First-principles data

PET-OMat-S (machine-learned potential) gives SrHfP2O8 in P-3m1 a shear modulus (Hill average) of 40.19 GPa, a Young's modulus (Hill average) of 101.3 GPa, an elastic constant C11 of 165.6 GPa, an elastic constant C12 of 86.76 GPa, an elastic constant C13 of 27.93 GPa and an elastic constant C33 of 83.83 GPa.